DFT results

* HfO2/N-incorporated SiO2 on (001) silicon, Hf atom (bonded to 4 O at 1.95 to 2.16 Å and 1 N at 2.04 Å; 0.4 Å into the amorphous HfO2 from the SiO2/HfO2 interface nearest the channel's lower face) in a stack: r2SCAN ΔSCF on HSE06 geometries (remark: atoms' shifts narrowly missed their lab check; one small model of the interface; a final state kept from drawing electrons into an empty level; the frozen core made Hf's shifts 21% too large in test molecules) core-level Hf 4f binding-energy shift (relative to the mean line inside the amorphous HfO2) -0.61 eV
* ordered Hf0.5Zr0.5O2 (Pc), N–Sr complex (N(O)–Sr(Hf)), polar orthorhombic phase, Hf and Zr in alternate (001) planes, charge -1, on the O site with 2 Hf at 2.12 to 2.24 Å and 2 Zr at 2.15 to 2.26 Å, atom: Hf with 6 O at 2.00 to 2.25 Å and 1 N at 2.12 Å, 2.1 Å from the defect: HSE06 ΔSCF on r2SCAN geometries (remark: such values missed their lab check, which had only other elements; the frozen core may make Hf's shifts 10 to 20% too large) core-level Hf 4f binding-energy shift (relative to the perfect crystal) -0.49 eV